Relaxed structures from a DFT study of interstitial Zn at the Ga core of the Frank partial of vacancy type in GaAs (F-43m)

They can include metastable forms and reference structures, such as a clean host or a free molecule. Learned potentials proposed many of the starting structures, and made any amorphous part.

The defect in the dipole's cell (As308Ga308Zn, charge +1, net moment 1 μB), relaxed in r2SCAN:
617
Lattice="21.3215 -21.2769 -1.8854 20.0624 21.2769 1.9412 0 0 16.0337" pbc="T T T"
Ga 26.291 -11.034 0.031
As 26.297 -8.572 0.037
Ga 28.544 -7.594 0.011
Ga 7.862 -6.638 0.042
As 28.504 -5.174 0.04
As 7.912 -4.17 0.031
Ga 30.597 -3.938 0.014
Ga 10.275 -3.617 -0.031
Ga 3.355 -2.955 0.03
As 3.497 -0.47 0.043
As 37.717 -0.353 0.046
As 19.109 -18.338 0.089
Ga 21.498 -17.575 0.093
As 21.586 -15.112 0.072
Ga 23.944 -14.333 0.061
Ga 16.952 -14.091 0.075
As 23.972 -11.869 0.052
As 17.004 -11.629 0.07
Ga 19.35 -10.942 0.066
Ga 12.428 -10.398 0.077
As 19.381 -8.493 0.065
As 12.444 -7.945 0.089
Ga 21.703 -7.747 0.057
As 33.096 -7.504 0.054
Ga 14.812 -7.388 0.06
Ga 35.283 -6.281 0.056
As 21.71 -5.301 0.059
As 14.843 -4.957 0.063
Ga 24.007 -4.524 0.054
Ga 17.188 -4.327 0.07
As 35.296 -3.746 0.059
Ga 37.65 -2.851 0.056
As 24.123 -2.09 0.065
As 17.235 -1.909 0.093
Ga 19.545 -1.17 0.075
Ga 26.405 -1.209 0.065
Ga 12.695 -0.594 0.097
Ga 14.949 2.114 0.218
As 12.595 1.737 0.874
Ga 9.472 7.561 1.787
As 7.358 6.182 1.94
As 14.092 7.647 1.923
As 9.533 10.019 1.878
As 16.308 11.021 1.949
Ga 11.698 11.293 1.927
Ga 27.46 -14.29 2.036
As 27.473 -11.787 2.042
Ga 29.686 -10.627 2.015
As 29.759 -8.16 2.032
Ga 25.146 -7.77 2.045
Ga 31.895 -6.805 2.037
As 31.894 -4.285 2.044
As 4.504 -3.834 2.031
Ga 6.893 -3.165 2.033
Ga 34.059 -2.948 2.047
As 7.171 -0.652 2.023
As 34.081 -0.307 2.036
Ga 4.814 0.319 2.021
Ga 38.956 0.459 2.05
Ga 31.921 1.021 2.035
As 22.981 1.181 2.049
Ga 25.285 1.967 2.039
As 4.968 2.82 2.01
As 32.167 3.499 2.012
Ga 7.375 3.606 2.018
Ga 34.553 4.049 2.018
As 25.293 4.37 2.021
As 18.532 4.525 2.044
Ga 27.638 4.93 2.015
Ga 20.817 5.308 2.025
As 34.657 6.531 2.01
As 27.722 7.362 2.002
As 20.841 7.746 1.992
Ga 30.097 7.874 2.007
Ga 23.153 8.484 1.994
Ga 16.335 8.579 1.963
As 30.122 10.328 1.998
As 23.184 10.926 1.98
Ga 25.524 11.607 1.987
Ga 18.612 11.865 1.963
As 25.561 14.053 1.977
As 18.638 14.321 1.954
Ga 20.978 15.105 1.965
As 21.046 17.565 1.958
As 22.682 -18.405 2.101
Ga 17.944 -17.485 2.091
As 25.119 -15.146 2.068
As 18.064 -15.008 2.079
Ga 20.426 -14.274 2.077
As 20.479 -11.812 2.069
As 13.544 -11.334 2.07
Ga 22.815 -11.044 2.058
Ga 15.897 -10.714 2.073
As 22.838 -8.587 2.057
As 15.92 -8.265 2.075
As 8.956 -7.564 2.054
Ga 18.267 -7.622 2.069
Ga 11.305 -6.962 2.064
As 25.14 -5.32 2.052
As 18.289 -5.186 2.074
As 11.32 -4.48 2.071
Ga 20.601 -4.452 2.065
Ga 27.392 -4.392 2.063
Ga 13.728 -4.115 2.068
As 20.674 -2.016 2.066
As 27.659 -1.97 2.079
As 13.695 -1.72 2.076
Ga 22.978 -1.247 2.058
Ga 16.069 -1.076 2.082
As 16.249 1.314 2.094
Ga 18.514 2.096 2.063
Ga 13.991 5.254 2.126
As 11.567 4.739 2.537
As 12.74 1.496 3.388
Ga 29.57 -1.706 3.73
As 10.848 6.876 3.663
Ga 12.903 8.256 3.912
As 12.905 10.685 3.933
As 15.158 14.24 3.947
As 17.51 17.598 3.948
As 19.97 20.878 3.948
Ga 26.276 -11.04 4.048
As 12.444 -7.937 4.045
Ga 28.517 -7.587 4.033
As 33.086 -7.484 4.034
As 35.292 -3.742 4.044
Ga 3.356 -2.958 4.028
Ga 26.307 -1.243 3.981
As 3.502 -0.474 4
Ga 1.167 0.399 3.994
As 30.527 0.496 4.009
Ga 35.372 0.522 4.029
As 26.373 1.14 4.049
Ga 21.847 2.024 4.049
Ga 15.036 2.109 4.029
As 8.552 2.613 4.046
As 35.621 3.052 4.025
Ga 3.751 3.654 3.996
As 28.726 4.107 4.038
As 21.906 4.457 4.036
Ga 31.11 4.481 4.026
Ga 24.209 5.202 4.04
Ga 17.426 5.346 4.046
As 31.207 6.938 4.014
Ga 33.572 7.485 4.016
As 24.266 7.629 3.999
As 17.436 7.778 3.987
Ga 26.605 8.278 3.985
Ga 19.731 8.587 3.997
As 26.639 10.71 3.985
As 19.746 11.035 3.975
Ga 29.011 11.255 3.998
Ga 15.136 11.76 3.955
Ga 22.072 11.799 3.982
As 22.119 14.255 3.971
Ga 24.472 14.97 3.982
Ga 17.473 15.127 3.957
Ga 19.878 18.401 3.957
As 19.112 -18.34 4.098
Ga 21.5 -17.579 4.105
As 21.583 -15.117 4.084
Ga 23.939 -14.34 4.075
Ga 16.944 -14.106 4.08
As 23.962 -11.875 4.065
As 16.998 -11.642 4.074
Ga 19.345 -10.951 4.073
Ga 12.432 -10.39 4.058
As 26.283 -8.579 4.051
As 19.375 -8.502 4.072
Ga 21.698 -7.757 4.063
Ga 14.809 -7.37 4.085
Ga 7.855 -6.634 4.058
Ga 35.282 -6.274 4.056
As 21.701 -5.313 4.067
As 28.508 -5.188 4.057
As 14.832 -4.934 4.095
Ga 23.997 -4.542 4.056
Ga 17.182 -4.326 4.079
As 7.897 -4.162 4.063
Ga 30.56 -3.873 4.056
Ga 37.648 -2.85 4.06
As 24.053 -2.11 4.083
As 17.228 -1.907 4.066
Ga 19.536 -1.164 4.054
Ga 12.701 -0.789 4.137
As 37.715 -0.353 4.053
Ga 8.244 0.111 4.148
As 19.55 1.266 4.092
As 15.166 4.502 4.088
Ga 10.265 -3.642 4.177
Ga 11.024 3.088 4.253
As 10.346 -1.224 4.817
Ga 28.593 1.811 4.776
Ga 9.558 7.32 5.787
As 9.598 9.872 5.832
As 7.346 6.146 5.902
As 13.996 7.514 5.947
Ga 11.689 11.293 5.923
Ga 27.494 -14.313 6.049
As 27.488 -11.806 6.039
Ga 29.717 -10.679 5.959
As 29.777 -8.2 6.005
Ga 31.901 -6.818 6.029
As 31.92 -4.301 6.032
As 4.469 -3.849 6.041
As 27.646 -1.952 6.024
As 34.139 -0.346 6.05
Ga 4.665 0.34 6.03
Ga 31.966 0.876 5.988
Ga 25.199 1.921 6.035
As 4.951 2.822 5.999
As 32.148 3.409 6.022
Ga 7.375 3.598 6.018
Ga 34.531 4.022 6.028
As 25.328 4.346 6.024
Ga 27.657 5.059 6.018
Ga 20.8 5.296 6.041
As 34.645 6.509 6.022
As 27.705 7.455 6.008
As 20.853 7.737 5.997
Ga 30.098 7.888 6.009
Ga 16.249 8.51 5.983
Ga 23.162 8.486 6.001
As 30.128 10.338 6.004
As 23.185 10.926 5.988
As 16.285 10.974 5.965
Ga 25.529 11.587 5.994
Ga 18.592 11.842 5.976
As 25.56 14.04 5.988
As 18.63 14.305 5.964
Ga 20.971 15.097 5.972
As 21.045 17.559 5.962
As 22.694 -18.404 6.113
Ga 17.948 -17.482 6.098
As 25.137 -15.147 6.076
As 18.062 -15.006 6.088
Ga 20.423 -14.273 6.085
As 20.476 -11.811 6.078
As 13.532 -11.316 6.075
Ga 22.811 -11.042 6.069
Ga 15.894 -10.73 6.078
As 22.836 -8.585 6.068
As 15.919 -8.287 6.077
Ga 25.144 -7.766 6.056
As 8.969 -7.571 6.059
Ga 18.262 -7.63 6.077
Ga 11.354 -7.091 6.076
As 25.137 -5.315 6.061
As 18.281 -5.196 6.08
As 11.406 -4.664 6.084
Ga 20.591 -4.461 6.071
Ga 27.391 -4.391 6.053
Ga 13.74 -4.011 6.102
Ga 6.835 -3.166 6.064
Ga 34.088 -2.969 6.051
As 20.615 -2.027 6.071
As 13.846 -1.568 6.144
Ga 22.909 -1.252 6.062
Ga 16.194 -1.035 6.089
As 6.921 -0.636 6.084
Ga 38.972 0.457 6.055
As 22.922 1.174 6.052
As 16.049 1.367 6.135
Ga 18.379 2.11 6.081
As 18.502 4.535 6.07
Ga 13.897 5.067 6.078
As 12.104 3.429 6.386
As 10.377 -1.187 7.343
Ga 28.567 1.823 7.254
Ga 29.633 -1.76 7.534
As 10.703 6.861 7.845
Ga 12.829 8.196 7.939
As 12.873 10.661 7.939
Ga 26.29 -11.039 8.047
Ga 28.545 -7.623 8.024
As 28.527 -5.206 8.038
As 7.912 -4.17 8.048
Ga 30.586 -3.909 8.041
Ga 10.275 -3.617 7.986
Ga 3.355 -2.955 8.046
Ga 26.288 -1.244 7.989
Ga 8.33 0.207 7.964
Ga 1.165 0.401 8.034
Ga 35.391 0.526 8.046
As 26.364 1.139 8.025
As 8.583 2.821 8.046
As 35.626 3.051 8.031
Ga 3.771 3.654 8.005
As 28.72 4.111 8.008
As 21.912 4.454 8.041
Ga 31.102 4.487 7.996
Ga 24.214 5.197 8.012
As 31.205 6.94 8.011
Ga 33.567 7.497 8.018
As 24.263 7.625 8.011
As 17.447 7.776 7.983
Ga 26.601 8.276 8.027
Ga 19.739 8.583 7.992
As 26.635 10.707 8.009
As 19.749 11.031 7.981
Ga 29.005 11.252 8.006
Ga 15.111 11.751 7.958
Ga 22.072 11.794 7.989
As 15.146 14.239 7.952
As 22.111 14.248 7.98
Ga 24.46 14.959 7.986
Ga 17.467 15.125 7.963
As 17.51 17.598 7.953
Ga 19.884 18.403 7.964
As 20 20.881 7.955
As 19.112 -18.338 8.104
Ga 21.5 -17.575 8.109
As 21.586 -15.113 8.088
Ga 23.944 -14.334 8.077
Ga 16.952 -14.095 8.092
As 23.971 -11.871 8.068
As 17 -11.633 8.086
Ga 19.347 -10.947 8.082
Ga 12.426 -10.4 8.091
As 26.293 -8.578 8.053
As 19.375 -8.499 8.081
As 12.442 -7.947 8.105
Ga 21.697 -7.755 8.072
As 33.07 -7.453 8.055
Ga 14.81 -7.39 8.076
Ga 7.862 -6.638 8.059
Ga 35.28 -6.272 8.069
As 21.699 -5.311 8.076
As 14.84 -4.96 8.079
Ga 23.994 -4.536 8.06
Ga 17.184 -4.329 8.087
As 35.294 -3.741 8.065
Ga 37.652 -2.852 8.071
As 24.034 -2.105 8.051
As 17.225 -1.911 8.111
Ga 19.532 -1.17 8.092
Ga 12.697 -0.596 8.114
As 3.498 -0.47 8.059
As 37.726 -0.355 8.061
As 30.498 0.48 8.058
As 19.555 1.26 8.056
Ga 21.848 2.022 8.058
As 15.112 4.511 8.119
Ga 17.384 5.346 8.081
Ga 14.952 2.11 8.236
Ga 10.727 4.352 8.162
As 12.597 1.736 8.891
Ga 9.472 7.565 9.806
As 14.096 7.644 9.937
As 9.533 10.026 9.897
Ga 11.686 11.328 9.935
Ga 29.686 -10.628 10.036
Ga 27.422 -4.441 10.049
As 4.504 -3.834 10.049
As 27.484 -1.988 10.01
As 7.171 -0.652 10.04
Ga 4.814 0.319 10.038
Ga 32.016 1.027 10.036
Ga 25.276 1.957 10.041
As 4.968 2.82 10.027
As 32.165 3.506 10.016
Ga 7.375 3.607 10.036
Ga 34.562 4.046 10.033
As 25.288 4.362 10.035
Ga 27.629 4.934 10.028
Ga 20.819 5.306 10.045
As 7.359 6.184 9.957
As 34.654 6.528 10.026
As 27.718 7.364 10.015
As 20.842 7.744 10.01
Ga 30.093 7.874 10.014
Ga 23.154 8.483 10.012
Ga 16.337 8.579 9.979
As 30.12 10.327 10.01
As 23.185 10.925 9.998
As 16.31 11.021 9.965
Ga 25.523 11.607 10.002
Ga 18.613 11.864 9.98
As 25.561 14.053 9.993
As 18.64 14.321 9.97
Ga 20.979 15.105 9.982
As 21.047 17.565 9.974
As 22.682 -18.404 10.118
Ga 17.953 -17.481 10.108
As 25.119 -15.145 10.085
As 18.068 -15.004 10.096
Ga 20.431 -14.271 10.094
Ga 27.46 -14.289 10.054
As 20.482 -11.809 10.085
As 27.473 -11.785 10.06
As 13.546 -11.329 10.085
Ga 22.818 -11.042 10.075
Ga 15.899 -10.711 10.09
As 22.841 -8.584 10.073
As 15.92 -8.263 10.092
As 29.76 -8.156 10.053
Ga 25.15 -7.766 10.062
As 8.956 -7.565 10.07
Ga 18.266 -7.621 10.086
Ga 11.305 -6.962 10.08
Ga 31.885 -6.785 10.062
As 25.144 -5.311 10.063
As 18.287 -5.186 10.091
As 11.32 -4.48 10.087
Ga 20.598 -4.453 10.081
As 31.886 -4.239 10.067
Ga 13.728 -4.115 10.086
Ga 6.893 -3.166 10.05
Ga 34.074 -2.952 10.062
As 20.66 -2.017 10.084
As 13.698 -1.72 10.096
Ga 22.957 -1.245 10.071
Ga 16.073 -1.078 10.105
As 34.128 -0.317 10.055
Ga 38.962 0.461 10.067
As 22.972 1.182 10.063
As 16.251 1.312 10.114
Ga 18.516 2.094 10.084
As 18.533 4.523 10.063
Ga 13.993 5.251 10.142
Zn 29.518 -0.749 10.237
As 11.568 4.74 10.553
As 12.741 1.496 11.405
As 10.849 6.877 11.68
Ga 12.901 8.262 11.917
As 12.902 10.692 11.932
As 33.094 -7.503 12.037
Ga 3.355 -2.958 12.045
As 3.503 -0.475 12.017
Ga 1.167 0.4 12.012
Ga 15.037 2.108 12.048
As 35.629 3.06 12.045
Ga 3.752 3.654 12.013
Ga 31.108 4.507 12.033
As 31.209 6.955 12.022
Ga 33.577 7.492 12.032
As 24.267 7.624 12.016
As 17.437 7.778 12.004
Ga 26.604 8.281 11.999
Ga 19.732 8.587 12.015
As 26.639 10.713 12
As 19.747 11.035 11.992
Ga 29.011 11.254 12.013
Ga 15.136 11.762 11.968
Ga 22.073 11.798 11.999
As 15.157 14.242 11.957
As 22.119 14.255 11.988
Ga 24.473 14.97 11.999
Ga 17.473 15.127 11.972
As 17.51 17.598 11.964
Ga 19.878 18.401 11.973
As 19.974 20.878 11.965
As 19.113 -18.338 12.117
Ga 21.501 -17.577 12.123
As 21.585 -15.113 12.102
Ga 23.942 -14.335 12.092
Ga 16.959 -14.088 12.098
As 23.967 -11.868 12.082
As 17.007 -11.628 12.092
Ga 26.281 -11.029 12.065
Ga 19.353 -10.942 12.09
Ga 12.435 -10.385 12.075
As 26.294 -8.562 12.069
As 19.381 -8.494 12.088
As 12.446 -7.933 12.061
Ga 21.703 -7.752 12.079
Ga 28.53 -7.559 12.053
Ga 14.811 -7.367 12.102
Ga 7.855 -6.635 12.075
Ga 35.284 -6.281 12.071
As 21.706 -5.308 12.081
As 28.524 -5.142 12.077
As 14.835 -4.931 12.113
Ga 24.002 -4.533 12.071
Ga 17.185 -4.324 12.098
As 7.897 -4.163 12.08
Ga 30.606 -3.88 12.104
As 35.295 -3.745 12.063
Ga 37.651 -2.85 12.078
As 24.058 -2.102 12.082
As 17.238 -1.906 12.091
Ga 19.549 -1.165 12.085
Ga 26.319 -1.244 12.063
As 37.724 -0.352 12.071
Ga 35.388 0.53 12.069
As 30.558 0.579 12.058
As 26.37 1.139 12.055
As 19.555 1.265 12.114
Ga 21.852 2.021 12.072
As 8.551 2.613 12.063
As 28.725 4.127 12.051
As 15.167 4.501 12.105
As 21.908 4.454 12.056
Ga 24.213 5.195 12.059
Ga 17.427 5.345 12.064
Ga 10.265 -3.642 12.194
Ga 12.701 -0.788 12.155
Ga 8.244 0.111 12.165
Ga 11.024 3.088 12.268
As 10.347 -1.223 12.834
Ga 28.562 1.848 12.823
Ga 30.006 -1.689 12.933
Ga 9.559 7.319 13.804
As 7.347 6.146 13.919
As 9.597 9.87 13.852
Ga 11.694 11.281 13.928
Ga 29.713 -10.677 13.978
As 29.773 -8.2 14.028
Ga 4.665 0.34 14.047
As 4.951 2.822 14.017
As 32.182 3.506 14.028
Ga 7.375 3.598 14.035
Ga 34.565 4.062 14.045
As 25.337 4.344 14.044
Ga 27.661 5.075 14.037
As 34.663 6.539 14.04
As 13.994 7.517 13.955
As 27.706 7.468 14.025
As 20.854 7.736 14.015
Ga 30.101 7.894 14.027
Ga 16.248 8.511 13.998
Ga 23.164 8.484 14.018
As 30.131 10.344 14.021
As 23.186 10.924 14.005
As 16.284 10.975 13.979
Ga 25.529 11.587 14.012
Ga 18.591 11.842 13.991
As 25.56 14.039 14.006
As 18.629 14.306 13.98
Ga 20.971 15.097 13.988
As 21.045 17.559 13.979
As 22.693 -18.403 14.131
Ga 17.944 -17.481 14.117
As 25.137 -15.146 14.093
As 18.064 -15.003 14.105
Ga 20.425 -14.271 14.103
Ga 27.493 -14.312 14.066
As 20.479 -11.809 14.095
As 27.487 -11.805 14.056
As 13.538 -11.304 14.094
Ga 22.813 -11.04 14.086
Ga 15.9 -10.721 14.096
As 22.837 -8.583 14.084
As 15.924 -8.279 14.094
Ga 25.144 -7.764 14.074
As 8.97 -7.572 14.077
Ga 18.268 -7.623 14.094
Ga 11.355 -7.09 14.094
Ga 31.934 -6.896 14.061
As 25.131 -5.314 14.078
As 18.289 -5.19 14.098
As 11.407 -4.663 14.101
Ga 20.601 -4.456 14.089
Ga 27.378 -4.386 14.078
As 31.963 -4.424 14.072
Ga 13.741 -4.01 14.12
As 4.468 -3.849 14.058
Ga 6.834 -3.166 14.081
Ga 34.079 -3.011 14.077
As 20.653 -2.022 14.099
As 27.6 -1.955 14.062
Ga 22.963 -1.257 14.101
Ga 16.196 -1.034 14.109
As 6.921 -0.637 14.101
As 34.134 -0.346 14.059
Ga 38.972 0.458 14.077
Ga 32.039 1.012 14.126
As 22.937 1.171 14.075
Ga 25.214 1.916 14.061
Ga 18.381 2.11 14.101
As 18.503 4.535 14.088
Ga 13.895 5.07 14.09
Ga 20.802 5.295 14.06
As 13.848 -1.567 14.163
As 16.051 1.368 14.154
As 12.105 3.429 14.401
Ga 28.598 1.844 15.296
As 10.376 -1.187 15.36
Ga 29.957 -1.676 15.522
As 10.705 6.857 15.861
As 12.875 10.654 15.95
Ga 8.33 0.207 15.981
As 30.56 0.573 16.047
Ga 3.771 3.654 16.022
As 28.738 4.138 16.02
Ga 31.123 4.513 16.036
Ga 24.217 5.197 16.03
As 31.212 6.962 16.033
Ga 33.576 7.511 16.04
As 24.265 7.625 16.028
As 17.445 7.778 15.999
Ga 12.831 8.192 15.952
Ga 26.603 8.277 16.049
Ga 19.737 8.585 16.008
As 26.636 10.709 16.028
As 19.748 11.032 15.997
Ga 29.007 11.251 16.025
Ga 15.11 11.748 15.974
Ga 22.071 11.794 16.005
As 15.146 14.236 15.968
As 22.11 14.248 15.996
Ga 24.459 14.959 16.003
Ga 17.466 15.125 15.98
As 17.509 17.599 15.973
Ga 19.883 18.403 15.981
As 20 20.881 15.973
Ga 1.164 0.401 16.052
Ga 35.373 0.521 16.072
As 26.394 1.167 16.06
As 19.561 1.26 16.074
Ga 21.856 2.02 16.078
As 8.583 2.82 16.063
As 35.623 3.054 16.05
As 15.108 4.517 16.134
As 21.916 4.453 16.058
Ga 17.382 5.348 16.097
Ga 10.728 4.348 16.178
